First-principles data

Calculations on cleavage through a sheet of Pd on Mo sites in the (001) plane of MoSi2 (space group I4/mmm) (C11b structure, 2.44 Pd per nm² or 1 per 4 primitive cells of the plane, neutral cell, cut between atomic planes 1.33 Å apart, with Si outermost on both sides) with RPBE on rescaled r²SCAN geometries (remark: not checked against measurements) yield a change in rigid work of separation per Pd atom relative to the pure crystal of -1.73 eV, a rigid-block cohesive strength estimated at the separation of maximum traction in r2SCAN of 28.5 GPa and a relative change in peak traction compared with the pure crystal, estimated at the r2SCAN peak opening of -11.4 %.